DFT results

Calculations on CeMg3 (Fm-3m) with r2SCAN meta-GGA yield a plasma frequency of 3.47 eV, a rms Fermi velocity of 4.72 ×10⁵ m/s and a resistivity times mean free path of 19.7 ×10⁻¹⁶ Ω m².